Calculated properties

| Compound | Space group | System | Theory | Remark | Result |
|---|---|---|---|---|---|
| Hf₃Zr₄TaN₈ | P3m1, no. 156 | - | DFT-r2SCAN | - | formation energy -1.86 eV per atom |
| Hf₄Zr₂GaBi₂ | Amm2, no. 38 | - | DFT (LDA) | doubtful: it includes the strain energy of another functional's geometry | formation energy -0.41 eV per atom |
| CsLiCl2 | P4/nmm | Se substituting for Cl (6-fold site), 1 in 16 | r²SCAN+D4 | - | substitution energy 3.64 eV |
| Y₂S₃ (yttrium sulfide) | Pnma, no. 62 | (010)-oriented surface, 5.7 Å thick film | DFT-HSE06 | - | ionization energy 6.32 eV |
| Ga₂Ti₂O₇ | P2₁/c, no. 14 | Al replacing Ga, on 1 of 8 sublattice sites | MACE-MPA-0 (machine-learned potential) | - | substitution energy -2.81 eV |
| Rb₃As₂ | C2/c, no. 15 | - | DFT-HSE06 | - | density of states within about 0.4 eV of the Fermi level 0.762 states/eV per atom |
| RuIn2 | P4/mmm | neutral In interstitial, 24-atom cell, In-rich | TPSS | doubtful: it includes the strain energy of another functional's geometry | formation energy 1.43 eV |
| CaPd₂Sn | Pmmn, no. 59 | neutral antisite Pd on the Sn sublattice, relative to the pure elements, supercell of 32 atoms | DFT-PBEsol | - | formation energy 1.36 eV |
| Ga3Al3P4As2 | Pm | - | DFT-PBEsol | - | theoretical widest gap near the Fermi level 1.312 eV; theoretical gap between filled and empty levels 1.312 eV |
| W₂MoAl₃N₆ | P3m1, no. 156 | neutral vacancy on the N sublattice (site 2 of 6), relative to the pure elements, supercell of 48 atoms | PET-OMat-S (machine-learned potential) | - | formation energy 2.11 eV |
| ordered Ba₁.₅Sr₀.₅CuAsO | Pm, no. 6 | - | SOGGA11 | - | volume 25.1 Å³ per atom |
| Ga2Al2P3Sb | Pm | Hg substituting for Ga (next to 3 P and 1 Sb), 1 in 8 | DFT-r2SCAN | - | lattice constant a 5.713 Å; lattice constant b 3.949 Å; lattice constant c 7.984 Å; mean distance from the doped site to its 4 nearest neighbours 2.578 Å; change in volume per atom 0.993 % |
| Fe₅Co₆Al | Immm, no. 71 | (001)-oriented surface, 17.9 Å thick film | DFT-HSE06 | - | density of states within about 0.2 eV of the Fermi level 0.125 states/eV per atom; spin polarisation near the Fermi level 98.68 %; largest spin moment on one atom 3.342 μB |
| Sr2FeO3 | Immm | (010) surface, 7.6 Å film | r²SCAN+rVV10 | - | magnetic moment 0.67 μB per atom |
| Na₂H₆PtO₆ | P-3, no. 147 | - | HISS | - | theoretical widest gap near the Fermi level 5.481 eV; theoretical gap between filled and empty levels 5.481 eV |
| low-pressure magnesium boron nitride | - | Ge replacing N (4-fold site), on 1 of 18 sublattice sites | M08-HX | - | net spin moment of the cell 1 μB; largest spin moment on one atom 0.436 μB |